Simulation summary

r2SCAN run on YPtGa4 (No. 11), neutral Y_{Ga} (5-fold site), 24-atom simulation cell finished: mean outward shift of the defect site's first shell of neighbours = 0.135 Å, largest shift of a host atom = 0.318 Å
r2SCAN run on Au6InSb (No. 25) finished: volume = 19.0 Å³/atom
PBEsol run on Y4Co2NiGa (No. 25) finished: density = 6.231 g/cm³, mean distance to the nearest neighbour = 2.628 Å, lattice constant a = 3.829 Å, lattice constant b = 4.104 Å, lattice constant c = 10.21 Å, mean distance from Co to its 2 nearest neighbours = 2.426 Å
HISS run on Zr3Ta2C5, (100)-cut slab, ~14 Å thick ({211} of the parent cubic lattice), outermost Ta replaced by Al finished: density of states within about 0.2 eV of the Fermi level = 0.258 states/eV per atom
HSE06 run on Au2SiTe4 (No. 121), (101) slab, 10.4 Å thick film (remark: doubtful: it includes the strain energy of another functional's geometry) finished: surface energy = 0.17 J/m2
AM05 run on PtCuAl3 (No. 156), (11-20) slab, 6.3 Å thick film finished: density of states within about 0.2 eV of the Fermi level = 0.327 states/eV per atom
r2SCAN run on Ti2NbZn (P4/mmm), V substituting for Nb, 1 in 8 finished: substitution energy = 0.29 eV
HSE06 run on calcium hexafluoroplatinate(IV) (CaPtF6) (No. 148), Cd_{Ca}, 1/4 substitution finished: substitution energy = 5.44 eV
HSE06 run on Ti3Zn2O (No. 213), Ga_{Zn}, 1/8 substitution finished: substitution energy = -0.94 eV
LDA run on CuPt-ordered InGaSb2 (R3m), (11-20) surface, 6.7 Å film finished: electron affinity = 4.69 eV
PBEsol run on TaCrAlC, (10-10)-cut slab, about 8 Å thick, orientation given in the ordered crystal's axes, with silicon in place of the outermost aluminum finished: spin polarisation near the Fermi level = -9.59 %
PBEsol run on Sr3MgIn2, (110)-cut slab, roughly 9 Å in thickness, outermost In sites occupied by Al finished: mean distance to the nearest neighbour = 3.369 Å, height between the outermost atoms = 5.866 Å, distance from a replaced site to the nearest atom of the rest of the film = 3.213 Å
PBEsol run on LiAg3Hg2Si2Se8 (No. 1) finished: formation energy = -0.36 eV/atom
PBEsol run on LaSeS (No. 8) (remark: doubtful) finished: hole mass (harmonic mean over directions) = 0.568 m_e
LDA run on AgCu8Se6 (No. 148) finished: density of states within about 0.4 eV of the Fermi level = 0.537 states/eV per atom
HSE06 run on Cs3H2F (No. 71), (001) slab, 6.5 Å thick film finished: calculated band gap = 2.62 eV
r2SCAN run on ordered LuAl0.25Ga0.75C (No. 8) finished: density of states within about 0.4 eV of the Fermi level = 0.113 states/eV per atom, shear modulus (Hill average) = 88.71 GPa, Young's modulus (Hill average) = 211.7 GPa, energy of mixing from LuAlC and LuGaC in the Cmcm structure = -1.710 meV/atom, Poisson's ratio (Hill average) = 0.193, longitudinal speed of sound in a polycrystal = 5.082 km/s
MACE-MPA-0 (machine-learned potential) run on Zr4V3N7 (No. 160) finished: shear modulus (Hill average) = 107.0 GPa, Young's modulus (Hill average) = 278.6 GPa, elastic constant C11 = 370.7 GPa, elastic constant C12 = 162.2 GPa, elastic constant C13 = 171.0 GPa, elastic constant C33 = 357.4 GPa
HSE06 run on Nb6NiCu (No. 139), neutral v_{Cu}, 32-atom simulation cell finished: density of states within about 0.4 eV of the Fermi level = 0.756 states/eV per atom
HISS run on BaAgBiTe3 (No. 11), (010) slab, 4.5 Å thick film finished: electron affinity = 3.26 eV
MS1 run on ScHfSn, (100)-cut slab, ~8 Å slab cut parallel to the {110} planes of the tetragonal parent structure finished: work function = 3.72 eV
BEEF-vdW run on Np2Pd2In (No. 127) (remark: not the ground state) finished: largest spin moment on one atom = 3.849 μB
HSE06 run on Al4TiGeO10 (No. 38), N_{O} (next to 2 Al and 1 Ti), 1/30 substitution finished: lattice constant a = 9.561 Å, lattice constant b = 3.584 Å, lattice constant c = 9.342 Å, mean distance from the doped site to its 3 nearest neighbours = 1.991 Å, change in volume per atom = 0.460 %
PET-OMat-S (machine-learned potential) run on ordered PtIn1.5Ga0.5 (No. 224) finished: volume = 21.6 Å³/atom
PET-OMAD-S (machine-learned potential) run on MgHf4N5 (I4/m), neutral N interstitial, 30-atom cell, from the pure elements finished: formation energy = 3.54 eV
r2SCAN run on n = 2 Ruddlesden–Popper Sr3Ti2O7, Mg_{Ti}, 1/8 substitution finished: substitution energy = 6.70 eV
PET-OMat-S (machine-learned potential) run on ordered In0.25Ga0.75P0.75Sb0.25 (No. 156), (11-20) slab, 4.0 Å thick film finished: surface energy = 0.39 J/m2
r2SCAN run on La3Bi2Te (No. 164), neutral Bi_{Te}, 24-atom simulation cell, with respect to the elemental phases finished: formation energy = 1.01 eV
r2SCAN run on PtSbAs (No. 14), (001) slab, 12.5 Å thick film finished: surface energy = 0.83 J/m2
rVV10 run on MoO3-II (P21/m), Bi substituting for Mo, 12.5% Bi finished: calculated gap between filled and empty levels = 0.160 eV
r2SCAN+rVV10 run on TiCl2 (R3m), sheet, 1 layer finished: hole mass (harmonic mean over directions) = 0.590 m_e
r2SCAN run on LaZrGe (No. 139), Sn_{Ge}, 1/10 substitution finished: density of states within about 0.4 eV of the Fermi level = 1.195 states/eV per atom